Simulation summary

DFT (r2SCAN) run on cubic intermetallic ScFePd6 (Fm-3m) finished: ε2 at 3 eV excluding the intraband (Drude) term = 17, ε2 at 5 eV excluding the intraband (Drude) term = 5.9
DFT (r2SCAN) run on orthorhombic intermetallic YPd2Ga5 (Immm) finished: ε2 at 3 eV excluding the intraband (Drude) term = 14, ε2 at 5 eV excluding the intraband (Drude) term = 6.2
DFT (r2SCAN) run on hexagonal intermetallic LaPdAuSn (P63mc) finished: ε2 at 0.5 eV excluding the intraband (Drude) term = 85, ε2 at 0.75 eV excluding the intraband (Drude) term = 32, ε2 at 1 eV excluding the intraband (Drude) term = 16, ε2 at 1.25 eV excluding the intraband (Drude) term = 9.9, ε2 at 1.5 eV excluding the intraband (Drude) term = 10, ε2 at 2 eV excluding the intraband (Drude) term = 11
DFT (r2SCAN) run on monoclinic lanthanum nickel boride (La2Ni5B4) (C2/m) finished: ε2 at 3 eV excluding the intraband (Drude) term = 13, ε2 at 5 eV excluding the intraband (Drude) term = 7.7
DFT (r2SCAN) run on tetragonal yttrium palladium platinum silicide (Y2PdPt3Si4) (P-4m2) finished: ε2 at 3 eV excluding the intraband (Drude) term = 9.7, ε2 at 5 eV excluding the intraband (Drude) term = 8.1
DFT (r2SCAN) run on rhombohedral intermetallic Sc4CuAu2Ga (R-3m) finished: ε2 at 3 eV excluding the intraband (Drude) term = 10, ε2 at 5 eV excluding the intraband (Drude) term = 8.3
DFT (r2SCAN) run on hexagonal Nb3Sb2S6 (P63/mcm) finished: ε2 at 3 eV excluding the intraband (Drude) term = 12, ε2 at 5 eV excluding the intraband (Drude) term = 11
r2SCAN+rVV10 run on tetragonal intermetallic Ba2CaAg3Bi4 (P-4m2) finished: ε2 at 0.5 eV excluding the intraband (Drude) term = 17, ε2 at 0.75 eV excluding the intraband (Drude) term = 7.9, ε2 at 1 eV excluding the intraband (Drude) term = 7.3, ε2 at 1.25 eV excluding the intraband (Drude) term = 5.4, ε2 at 1.5 eV excluding the intraband (Drude) term = 6.5, ε2 at 2 eV excluding the intraband (Drude) term = 14
DFT (r2SCAN) run on HoPtAs (P63/mmc) finished: ε2 at 3 eV excluding the intraband (Drude) term = 12, ε2 at 5 eV excluding the intraband (Drude) term = 8.7
DFT (r2SCAN) run on tetragonal intermetallic Ca5AgZn2 (I4/mcm) finished: ε2 at 3 eV excluding the intraband (Drude) term = 1.6, ε2 at 5 eV excluding the intraband (Drude) term = 3.4
DFT (r2SCAN) run on Pd8Si2Sb (C2/m) finished: ε2 at 3 eV excluding the intraband (Drude) term = 11, ε2 at 5 eV excluding the intraband (Drude) term = 6.0
DFT (r2SCAN) run on monoclinic intermetallic LaPd9Zn3 (C2/m) finished: ε2 at 3 eV excluding the intraband (Drude) term = 14, ε2 at 5 eV excluding the intraband (Drude) term = 5.7
DFT (r2SCAN) run on La3Au2Sn4 (C2/m) finished: ε2 at 3 eV excluding the intraband (Drude) term = 14, ε2 at 5 eV excluding the intraband (Drude) term = 8.7
r2SCAN+rVV10 run on monoclinic barium palladium antimonide (BaPd2Sb2) (P21/m) finished: ε2 at 3 eV excluding the intraband (Drude) term = 8.0, ε2 at 5 eV excluding the intraband (Drude) term = 7.7
DFT (r2SCAN) run on tetragonal niobium antimonide (Nb5Sb4) (I4/m) finished: ε2 at 3 eV excluding the intraband (Drude) term = 17, ε2 at 5 eV excluding the intraband (Drude) term = 12
DFT (r2SCAN) run on hexagonal strontium nickel phosphide (SrNi9P5) (P63/mmc) finished: ε2 at 3 eV excluding the intraband (Drude) term = 10, ε2 at 5 eV excluding the intraband (Drude) term = 7.4
DFT (r2SCAN) run on tetragonal intermetallic Ba2Au4In3Sn (P-4m2) finished: ε2 at 0.5 eV excluding the intraband (Drude) term = 68, ε2 at 0.75 eV excluding the intraband (Drude) term = 50, ε2 at 1 eV excluding the intraband (Drude) term = 33, ε2 at 1.25 eV excluding the intraband (Drude) term = 27, ε2 at 1.5 eV excluding the intraband (Drude) term = 28, ε2 at 2 eV excluding the intraband (Drude) term = 15
DFT (r2SCAN) run on rhombohedral intermetallic BaCa2Ag2In2 (R-3m) finished: ε2 at 0.5 eV excluding the intraband (Drude) term = 33, ε2 at 0.75 eV excluding the intraband (Drude) term = 23, ε2 at 1 eV excluding the intraband (Drude) term = 19, ε2 at 1.25 eV excluding the intraband (Drude) term = 18, ε2 at 1.5 eV excluding the intraband (Drude) term = 19, ε2 at 2 eV excluding the intraband (Drude) term = 13
DFT (r2SCAN) run on cubic intermetallic MgRh2Ga (Fm-3m) finished: ε2 at 0.5 eV excluding the intraband (Drude) term = 14, ε2 at 0.75 eV excluding the intraband (Drude) term = 15, ε2 at 1 eV excluding the intraband (Drude) term = 15, ε2 at 1.25 eV excluding the intraband (Drude) term = 15, ε2 at 1.5 eV excluding the intraband (Drude) term = 15, ε2 at 2 eV excluding the intraband (Drude) term = 15
DFT (r2SCAN) run on tetragonal ordered Ca2Mg0.5Zn2.5 (P4/mmm) finished: ε2 at 3 eV excluding the intraband (Drude) term = 5.8, ε2 at 5 eV excluding the intraband (Drude) term = 4.5
DFT (r2SCAN) run on tetragonal intermetallic LaPdGa3 (I4mm) finished: ε2 at 3 eV excluding the intraband (Drude) term = 13, ε2 at 5 eV excluding the intraband (Drude) term = 8.0
DFT (r2SCAN) run on trigonal barium yttrium zinc germanide (BaYZn2Ge2) (P-3m1) finished: ε2 at 3 eV excluding the intraband (Drude) term = 10, ε2 at 5 eV excluding the intraband (Drude) term = 8.9
DFT (r2SCAN) run on tetragonal intermetallic LaNi2Zn9 (I41/amd) finished: ε2 at 0.5 eV excluding the intraband (Drude) term = 107, ε2 at 0.75 eV excluding the intraband (Drude) term = 56, ε2 at 1 eV excluding the intraband (Drude) term = 40, ε2 at 1.25 eV excluding the intraband (Drude) term = 36, ε2 at 1.5 eV excluding the intraband (Drude) term = 30, ε2 at 2 eV excluding the intraband (Drude) term = 24
DFT (r2SCAN) run on rhombohedral barium rhodium boride (BaRh12B6) (R-3m) finished: ε2 at 3 eV excluding the intraband (Drude) term = 15, ε2 at 5 eV excluding the intraband (Drude) term = 8.1